Calculated properties

rev-vdW-DF2 predicts that Al-terminated Ni2Al3(10-11) with an adlayer of H atoms (surface cell area 1.21 nm²) has a work function (0.8 per nm²) of 4.05 eV, a mean Bader charge per adsorbate (0.8 per nm²) of -0.72 e, a work function (4.1 per nm²) of 4.92 eV, a mean Bader charge per adsorbate (4.1 per nm²) of -0.70 e, a work function (10.8 per nm²) of 4.69 eV and a mean Bader charge per adsorbate (10.8 per nm²) of -0.79 e.